Computed values

Q: What does DFT-r2SCAN give for GaRu6Nb5 (space group C2/m)?
A: The nearest neighbours (Nb–Ru) is 2.64 Å and the nearest neighbours (Ru–Ga) is 2.64 Å.

Task: estimate the DFT-r2SCAN result for YLa2Ca (space group R-3m).
Answer: nearest neighbours (La–Y) 3.68 Å and nearest neighbours (Ca–Ca) 3.75 Å

Q: What does DFT-r2SCAN give for V4Ti2C3S3 (space group C2/c)?
A: The nearest neighbours (V–C) is 2.07 Å, the nearest neighbours (Ti–C) is 2.12 Å and the nearest neighbours (Ti–S) is 2.47 Å.

Q: What does r2SCAN+rVV10 give for U6Pd4Rb2Se17 (space group P4/mnc)?
A: The nearest neighbours (Pd–Se) is 2.47 Å, the nearest neighbours (U–Se) is 2.81 Å and the nearest neighbours (Rb–Se) is 3.39 Å.